{"compound": "rutile vanadium(IV) oxide", "space_group": "P42/mnm", "system": "silver substitutional on vanadium (Ag_{V}), 1 of 8 replaced", "method": "DFT (r2SCAN)", "unit-cell edge length a [angstrom]": 4.605, "lattice parameter c [angstrom]": 2.946, "average nearest-neighbor distance at the 6-coordinate dopant site [angstrom]": 2.215, "ΔV_atom/V_atom [%]": 6.844}